Computed values

Task: estimate the rMS-RPBEl result for trigonal Al3Au2AgSc3 [P31c, no. 159] (remark: doubtful: it includes the strain energy of another functional's geometry).
Answer: alloy formation enthalpy from the P-62c parent compounds ScAuAl and ScAgAl 5.469 meV atom⁻¹